Simulation summary

the reaction CH3C(O)CHCCCH* → CH2C(O)CHCCCH* + H* on Rh(100) by harmonic transition-state theory on rev-vdW-DF2 (remark: this method missed its lab check on barriers) => log10 of the forward rate constant in s⁻¹ at 200 °C 9.4, log10 of the forward rate constant in s⁻¹ at 300 °C 10.0, log10 of the forward rate constant in s⁻¹ at 400 °C 10.3, 300 °C reverse rate constant per site at unit coverages, log10(k/s⁻¹) 7.7
reaction Ru(EtCp)(dmpd)* → Ru(dmpd)* + (EtCp)* on Ru(10-11), dmpd: 2,4-dimethylpentadienyl by harmonic transition-state theory on optB88-vdW//rev-vdW-DF2 (remark: the same calculation in rev-vdW-DF2 missed its lab check on barriers; a lower path, on which other bonds change too, may exist; DFT didn't follow the whole path) => log10 of the forward rate constant in s⁻¹ at 200 °C 0.3, log10 of the forward rate constant in s⁻¹ at 300 °C 2.6, log10 of the forward rate constant in s⁻¹ at 400 °C 4.3, 300 °C reverse rate constant per site at unit coverages, log10(k/s⁻¹) -25.9, log10 of the fraction of gas-phase collisions with the surface that lead to reaction at 300 °C -0.1
the reaction CHC(C)OH* → CHC(C)O* + H* on Ir(100) by harmonic transition-state theory on r2SCAN+rVV10//rev-vdW-DF2 (remark: the same calculation in rev-vdW-DF2 missed its lab check on barriers) => log10 of the forward rate constant in s⁻¹ at 200 °C 0.1, log10 of the forward rate constant in s⁻¹ at 300 °C 2.3, log10 of the forward rate constant in s⁻¹ at 400 °C 3.9, 300 °C reverse rate constant per site at unit coverages, log10(k/s⁻¹) -0.2
reaction MoCp(CO)2(NO)* → Mo(CO)2(NO)* + (Cp)* on Mo(110) precovered with 9.1 NH per nm², periodic surface cell of 1.75 square nanometres by harmonic transition-state theory on optB88-vdW//rev-vdW-DF2 (remark: the same calculation in rev-vdW-DF2 missed its lab check on clean surfaces' barriers; the layer has a lower arrangement that the search missed; the layer rearranges into a higher form than its reference, and a lower one may exist; a lower path may have been missed; DFT didn't follow the whole path; may be too fast, as any rise to the separated fragments isn't counted) => log10 of the forward rate constant in s⁻¹ at 200 °C -26.6, log10 of the forward rate constant in s⁻¹ at 300 °C -19.3, log10 of the forward rate constant in s⁻¹ at 400 °C -14.1, log10 of the unblocked reaction probability per gas-surface encounter at 300 °C (no blocking by the layer) 0.0